Simulation summary

We ran HSE06 hybrid DFT on neutral antisite S on the W sublattice (S$_{W}$) in a sheet of WS$_{2}$ (supercell of 36 atoms) and found that its calculated HOMO-LUMO gap is 0.868 eV.
When the (100) surface of Zr$_{2}$Ti$_{2}$NbN$_{5}$ (space group C2/m, #12) (4.5 Å thick film) is calculated with DFT (PBE), the E$_{vac}$ − E$_{F}$ is 4.03 eV.
We ran PET-MAD-S 1.6+D3(BJ) (machine-learned potential) on SbAsS$_{3}$ (space group Pmn2$_{1}$, #31) (remark: doubtful: the cell and its end members may not have kept one structure) and found that its ΔE$_{mix}$ vs. Pnma Sb$_{2}$S$_{3}$ and Pnma As$_{2}$S$_{3}$ is 14.54 meV per atom.
We ran TPSS on Hf replacing Sc (Hf$_{Sc}$) in orthorhombic perovskite ScAlO$_{3}$ (1 out of 8) and found that its calculated widest band gap in the vicinity of the Fermi level is 4.795 eV and its calculated HOMO-LUMO gap is 0.000 eV.
We ran r2SCAN meta-GGA on the (010) surface of W$_{5}$Mo (space group Cmmm, #65) (4.5 Å thick film) and found that its D(E) averaged from about 0.2 eV below to about 0.2 eV above E$_{F}$ is 0.945 states/eV per atom.
We ran DFT (PBE) on ordered Si$_{1.5}$Ge$_{0.5}$C (space group Pm, #6) and found that its density is 3.623 g/cc, its nearest-neighbor distance averaged over all atoms is 2.020 angstrom, its cell parameter a is 5.932 angstrom, its b-axis lattice constant is 3.329 angstrom, its lattice constant c is 8.398 angstrom and its β angle of the conventional unit cell is 91.07 degrees.
When the (11$\bar{2}$0) surface of RhCo (space group P$\bar{6}$m2, #187) (5.3 Å thick film) is calculated with revPBE (remark: doubtful: it includes the strain energy of another functional's geometry), the specific surface energy is 2.35 J/m2.
When a neutral Sr vacancy (V$_{Sr}$) in C15 SrRh$_{2}$ (supercell of 24 atoms) is calculated with r2SCAN meta-GGA, the average outward movement of the atoms coordinating the defect site is -0.120 angstrom and the largest displacement magnitude among host-lattice atoms is 0.132 angstrom.
When Ga$_{3}$Al$_{3}$AsP$_{5}$ (space group Cm, #8) is calculated with GFN1-xTB (tight binding), the longitudinal wave speed c$_{L}$ in a polycrystal is 5.786 km/s, the S-wave velocity of the polycrystalline material is 3.264 km/s and the Debye temperature Θ$_{D}$ from the average sound velocity is 385.8 K.
When a neutral Se vacancy (V$_{Se}$) (3-fold site) in a sheet of Bi$_{2}$Se$_{3}$ (supercell of 35 atoms) is calculated with DFT (PBE), the z$_{max}$ − z$_{min}$ of the atomic positions is 7.005 angstrom, the average outward movement of the atoms coordinating the defect site is -0.068 angstrom and the largest displacement magnitude among host-lattice atoms is 0.123 angstrom.
When N replacing S (N$_{S}$) in NaLuS$_{2}$ (space group R$\bar{3}$m, #166) (1 out of 14) is calculated with r2SCAN meta-GGA, the substitutional energy is 3.83 eV.
When Ta$_{2}$NbC$_{3}$ (space group P$\bar{3}$m1, #164) is calculated with SevenNet-0 (machine-learned potential), the bulk modulus B$_{0}$ is 305 GPa.